First-principles data

Formula  Symmetry  Functional  Result
AlVO3  Pnma, orthorhombic  r2SCAN+U  band-gap shift per unit pressure -2.3 meV/GPa; calculated volumetric deformation potential of the energy gap 0.55 eV; calculated hydrostatic deformation potential of the lowest direct gap (dE/d ln V) 1.47 eV; normalized volume derivative of the magnetic moment, (V/M)(dM/dV) 0.17; inverse volume compressibility 239 GPa
LaAm4N5  I4/m  DFT (r2SCAN)  formation energy from the elements -1.32 eV per atom
HfTiNiRh  F-43m, cubic  DFT (r2SCAN)  absorption cross section per unit volume of a small sphere in water from 400 to 700 nm 16 μm²/μm³; absorption cross section per unit volume of a small sphere in water from 700 to 1350 nm 6.7 μm²/μm³
Sr2Pt2Ga3Sn  Cm, monoclinic  DFT (r2SCAN)  elastic modulus c44 56.8 GPa; elastic modulus c55 28.0 GPa; elastic modulus c66 21.9 GPa; elastic modulus c15 5.2 GPa; elastic modulus c25 0.8 GPa; elastic modulus c35 1.1 GPa
SnVSe2  P-6m2, hexagonal  DFT (r2SCAN)  tin 5s density of states at the Fermi energy per eV per tin atom 0.074; tin 5p density of states at the Fermi energy per eV per tin atom 0.30; vanadium 3d density of states at the Fermi energy per eV per vanadium atom 0.78; selenium 4p density of states at the Fermi energy per eV per selenium atom 0.090
Y2Pt3InAl4  P-4m2, tetragonal  DFT (r2SCAN)  shortest Pt–Al distance 2.41 angstrom; shortest In–Al distance 2.65 angstrom; shortest Y–Pt distance 3.21 angstrom
Tl2MgCr3F12  R-3m, rhombohedral  r2SCAN+U  calculated band gap of the insulating spin channel 6.14 eV
LaFeAsO  P4/nmm  DFT (r2SCAN)  unsigned quadrupole coupling constant (QCC) of O 0.596 MHz; O NQR frequency ν_NQR (highest line) 0.169 MHz
SrAgBi  P63/mmc, hexagonal  r2SCAN+rVV10  elastic modulus c11 107 GPa; elastic modulus c12 43.8 GPa; elastic modulus c13 20.2 GPa; elastic modulus c33 49.7 GPa; elastic modulus c44 23.7 GPa
Zr2RuAl3  R-3m, rhombohedral  DFT (r2SCAN)  reflectivity (450 nm) 49 %; reflectivity (550 nm) 54 %; reflectivity (633 nm) 58 %; reflectivity (650 nm) 58 %
Ca2AgTaO6  P21/m, monoclinic  DFT (r2SCAN)  bulk elastic modulus 115 GPa
Y2AuSi  P21/m  DFT (r2SCAN)  yttrium 4d density of states at the Fermi energy per eV per yttrium atom 1.10; gold 5d density of states at the Fermi energy per eV per gold atom 0.066; silicon 3p density of states at the Fermi energy per eV per silicon atom 0.19
La2Pd2Au  Cmmm, orthorhombic  DFT (r2SCAN)  formation energy from the elements -0.89 eV per atom
Nb2V3Si4  P21/c  DFT (r2SCAN)  Nb 4d orbital occupancy per atom 4.5; Nb 4d-band center vs. E_F (occupied states) -3.12 eV; V 3d orbital occupancy per atom 4.1; V 3d-band center vs. E_F (occupied states) -2.33 eV; Si 3p orbital occupancy per atom 2.9; Si 3p-band center vs. E_F (occupied states) -4.25 eV
K2TeI6  P21/c  r2SCAN + spin-orbit coupling  spin-splitting energy ΔE (VB) 0.00 meV; linear spin-splitting coefficient for holes 0.00 eV Å; magnitude of the conduction-band spin splitting 0.00 meV; spin-splitting coefficient α_CB 0.00 eV Å
Ba4YbRu3O12  Cm, monoclinic  DFT (r2SCAN)  average volume per atom 14.4 Å3/atom
Ti6NiRh  I4/mmm, tetragonal  DFT (r2SCAN)  Im ε_inter at ħω = 3 eV 18; Im ε_inter at ħω = 5 eV 7.6
Y6Sn5  Ibam, orthorhombic  DFT (r2SCAN)  shortest Y–Sn distance 2.98 angstrom
Sc2AuSi3  Fmmm, orthorhombic  DFT (r2SCAN)  NN Si–Si separation 2.28 angstrom; shortest Au–Si distance 2.35 angstrom; shortest Sc–Si distance 2.92 angstrom; shortest Sc–Au distance 2.99 angstrom
TlFe(CO3)2  R-3, rhombohedral  r2SCAN+U  average volume per atom 13.0 Å3/atom
NbMoBr6Cl4  P1, triclinic  r2SCAN+U+rVV10  m_h* at 9° from [110] 4.4 m0; m_h* at 11° from [1−10] 10 m0; hole effective mass at 12 degrees from the direction perpendicular to the ab plane 12 m0
LaMg9Al3  C2/m, monoclinic  DFT (r2SCAN)  unscreened plasma energy of the conduction electrons 4.19 eV; minimum unscreened ħω_p over polarizations 3.41 eV; lowest volume plasmon energy E_p 11.80 eV; plasmonic figure of merit −ε′/ε″ at 633 nm 0.95; solar absorptance α_s (opaque) 24 %; daylight transmission at 10 nm thickness 18 %
Ba2AuGaN  P21/m, monoclinic  r2SCAN+rVV10  mean Ba Bader volume 28.2 Å3; mean Au Bader volume 36.9 Å3; mean Ga Bader volume 19.1 Å3; mean N Bader volume 18.8 Å3
Li3Hg2Tl  P4/mmm  DFT (r2SCAN)  reflection dip wavelength λ_dip 550 nm; reflectivity at the bottom of the spectral dip 73 %
Ti4AuGaN2  P-6m2, hexagonal  DFT (r2SCAN)  shortest Ti–N distance 2.07 angstrom; shortest Ti–Ga distance 2.77 angstrom; shortest Ti–Au distance 2.84 angstrom
C15H15NO5  P-1  r2SCAN+rVV10  calculated minimum vertical gap between the valence and conduction bands 2.25 eV
Na6FeCl8  Fm-3m, cubic  r2SCAN+U shifted to the HSE06 gap  energy at which direct absorption first reaches 10 per micrometre 6.05 eV; direct optical absorption coefficient α at λ = 589 nm 0.00 per μm; η_max of an ideal 0.5 μm thick solar cell (direct transitions only) 0.0 %
CaScAlSiO6  P21/c, monoclinic  DFT (r2SCAN)  shortest Si–O distance 1.61 angstrom; shortest Al–O distance 1.72 angstrom; shortest Sc–O distance 1.97 angstrom; shortest Ca–O distance 2.33 angstrom
YThAl6  P-6m2, hexagonal  DFT (r2SCAN)  NN Al–Al separation 2.70 angstrom; shortest Y–Al distance 3.13 angstrom; shortest Th–Al distance 3.15 angstrom
Cd2(AsO4)F  C2/c, monoclinic  DFT (r2SCAN)  V_zz(As) 1.52 ×10²¹ V/m²; EFG asymmetry parameter η at the As site 0.75; unsigned quadrupole coupling constant (QCC) of As 11.4 MHz; As NQR frequency ν_NQR (highest line) 6.22 MHz; V_zz(F) 2.98 ×10²¹ V/m²; EFG asymmetry parameter η at the F site 0.45
FrZnF3  Pm-3m, cubic  DFT (r2SCAN)  conduction-band effective mass 0.39 m0
Fr4Ca3H10  I4/mmm, tetragonal  DFT (r2SCAN)  ab-plane hole mass 0.98 m0; c-axis hole mass m_h,c 15 m0